{"formula": "tetragonal SrRhFeB2", "sg": "No. 119", "xc": "DFT-r2SCAN", "remark": "doubtful: a missing or small moment may come from starting with too little spin, or none; without LO-TO splitting", "highest optical phonon frequency at Γ [cm⁻¹]": 661}
{"formula": "orthorhombic ordered Cs0.25K0.25Rb0.5BrF", "sg": "No. 38", "xc": "vdW-DF3-opt1", "remark": "doubtful: it includes the strain energy of another functional's geometry", "CsRbBr2F2–KRbBr2F2 mixing energy (I4mm endmembers as reference) [meV/atom]": 7.863}
{"formula": "trigonal BaAl2SiSn", "sg": "No. 156", "xc": "PET-OMAD-S (machine-learned potential)", "bulk modulus [GPa]": 47}
{"formula": "rhombohedral LaAlO3", "sg": "R-3c", "case": "+0.75% shear strain between [1-100] and [11-20]", "xc": "G0W0+BSE", "589 nm refractive index with excitonic contributions included": 2.120, "lab value": "unstrained LaAlO3 (R-3c): refractive index 2 (single crystal, at 611 nm)"}